DFT results

## Mg3Zn3Ga8 (space group Immm), (012) surface
r2SCAN results
remark: perhaps lowered by a distortion
surface energy γ: 0.71 J/m2

## SrGaSn (space group P63/mmc), (10-12) surface
PBEsol results
surface energy γ: 0.83 J/m2

## monoclinic La2Pd2Ge(11-3) surface (space group C2/c)
r2SCAN results
surface energy γ: 1.02 J/m2

## rhombohedral aluminum sulfide (Al2S3) (space group R-3c), (0001) surface
r2SCAN results
surface energy γ: 0.31 J/m2